DFT results

DFT-r2SCAN predicts that ordered CaSe0.8Te0.2 (I4/m) ((001) in-plane biaxial strain of -1%) has a lowest optical phonon at the zone centre (negative if imaginary) of 78.46 cm⁻¹, a mean electronic relative permittivity of 5.300, a long-wavelength refractive index (mean over directions) of 2.302 and a birefringence (extraordinary less ordinary index) of -0.007.